DFT results

r2SCAN+rVV10 run on Ag1 La1 Se3 Sn1 (P2_1/m) finished: Pugh's ductility index (B/G) = 1.90, longitudinal elastic wave velocity (v_l) = 3.37 km s⁻¹, v_t = 1.87 km s⁻¹, Debye sound velocity v_D = 2.09 km s⁻¹, Debye temperature T_D = 208 K, minimum lattice thermal conductivity = 0.44 W/(m·K)
r2SCAN+rVV10 run on C18H16N2 (P-1) finished: Pugh's ductility index (B/G) = 1.88, longitudinal elastic wave velocity (v_l) = 4.09 km s⁻¹, v_t = 2.28 km s⁻¹, Debye sound velocity v_D = 2.54 km s⁻¹, Debye temperature T_D = 368 K, minimum lattice thermal conductivity = 1.1 W/(m·K)
r2SCAN+U run on B1 H2 Mn1 O6 P1 (P3_121) finished: Pugh's ductility index (B/G) = 2.09, longitudinal elastic wave velocity (v_l) = 6.92 km s⁻¹, v_t = 3.74 km s⁻¹, Debye sound velocity v_D = 4.17 km s⁻¹, Debye temperature T_D = 583 K, minimum lattice thermal conductivity = 1.8 W/(m·K)
r²SCAN run on TiPdCu (I4mm) (remark: metallic, and in good metals electrons carry most of the heat) finished: Pugh's ductility index (B/G) = 3.05, longitudinal elastic wave velocity (v_l) = 5.38 km s⁻¹, v_t = 2.57 km s⁻¹, Debye sound velocity v_D = 2.89 km s⁻¹, Debye temperature T_D = 355 K, minimum lattice thermal conductivity = 1.0 W/(m·K)